First-principles data

crystal  theory  remark  result
R-3m Ba<sub>3</sub>As<sub>2</sub>O<sub>8</sub>(01-12)/Fm-3m Li<sub>2</sub>Te(110) heterojunction  r2SCAN+rVV10 with HSE06 band edges  -  valence band offset ΔE<sub>v</sub> (positive if lower in Li<sub>2</sub>Te) -2.53 eV; conduction band offset ΔE<sub>c</sub> (positive if lower in Li<sub>2</sub>Te) 0.816 eV
Pbcn CaB2O4(101) on Cmce P(010)  r2SCAN+rVV10 with HSE06 band edges  -  valence band offset ΔE<sub>v</sub> (positive if lower in P) -3.80 eV; conduction band offset ΔE<sub>c</sub> (positive if lower in P) 3.03 eV
P-3m1 Tm<sub>2</sub>O<sub>2</sub>S(0001)/Fm-3m KCl(100) heterojunction  r2SCAN+rVV10 with HSE06 band edges  4f levels left out  valence band offset ΔE<sub>v</sub> (positive if lower in KCl) 2.04 eV; conduction band offset ΔE<sub>c</sub> (positive if lower in KCl) -0.422 eV
Fm-3m BaTe(100) on Pca21 ZrO2(100)  r2SCAN+rVV10 with HSE06 band edges  -  valence band offset ΔE<sub>v</sub> (positive if lower in ZrO<sub>2</sub>) 3.11 eV; conduction band offset ΔE<sub>c</sub> (positive if lower in ZrO<sub>2</sub>) -0.348 eV
P2<sub>1</sub>/m TiS<sub>3</sub>(001)/Fd-3m Ge(110) heterojunction, lattice match 2  r2SCAN+rVV10 with HSE06 band edges  -  valence band offset ΔE<sub>v</sub> (positive if lower in Ge) -0.521 eV; conduction band offset ΔE<sub>c</sub> (positive if lower in Ge) -0.106 eV
Pnnm RuSb<sub>2</sub>(010)/I4/mmm Bi<sub>2</sub>O<sub>2</sub>Se(103) heterojunction, lattice match 3  r2SCAN+rVV10 with HSE06 band edges  -  valence band offset ΔE<sub>v</sub> (positive if lower in Bi<sub>2</sub>O<sub>2</sub>Se) 0.440 eV; conduction band offset ΔE<sub>c</sub> (positive if lower in Bi<sub>2</sub>O<sub>2</sub>Se) 0.0130 eV
Pnma LaAsTe(001)/Pm-3m CsCl(110) heterojunction, lattice match 2  r2SCAN+rVV10 with HSE06 band edges  -  valence band offset ΔE<sub>v</sub> (positive if lower in CsCl) 3.48 eV; conduction band offset ΔE<sub>c</sub> (positive if lower in CsCl) -2.66 eV
Fm-3m PbS(100)/R-3 CrCl<sub>3</sub>(0001) heterojunction  r2SCAN+rVV10 with HSE06 band edges  -  valence band offset ΔE<sub>v</sub> (positive if lower in CrCl<sub>3</sub>) 3.44 eV; conduction band offset ΔE<sub>c</sub> (positive if lower in CrCl<sub>3</sub>) -0.0283 eV
P6<sub>3</sub>/mmc InGaO<sub>3</sub>(11-20)/F-43m ZnSe(110) heterojunction  r2SCAN+rVV10 with HSE06 band edges  -  valence band offset ΔE<sub>v</sub> (positive if lower in ZnSe) -2.09 eV; conduction band offset ΔE<sub>c</sub> (positive if lower in ZnSe) -1.14 eV
Pnma Mg2SiO4(010) on F-43m BAs(110)  r2SCAN+rVV10 with HSE06 band edges  -  valence band offset ΔE<sub>v</sub> (positive if lower in BAs) -3.99 eV; conduction band offset ΔE<sub>c</sub> (positive if lower in BAs) 1.04 eV
R-3m Bi<sub>2</sub>Se<sub>3</sub>(0001)/R-3m NaYS<sub>2</sub>(0001) heterojunction  r2SCAN+rVV10 with HSE06 band edges  -  valence band offset ΔE<sub>v</sub> (positive if lower in NaYS<sub>2</sub>) -0.967 eV; conduction band offset ΔE<sub>c</sub> (positive if lower in NaYS<sub>2</sub>) -3.93 eV
P-3m1 SrZn<sub>2</sub>As<sub>2</sub>(10-11)/I-42d AgAlSe<sub>2</sub>(110) heterojunction  r2SCAN+rVV10 with HSE06 band edges  -  valence band offset ΔE<sub>v</sub> (positive if lower in AgAlSe<sub>2</sub>) 1.23 eV; conduction band offset ΔE<sub>c</sub> (positive if lower in AgAlSe<sub>2</sub>) 0.00407 eV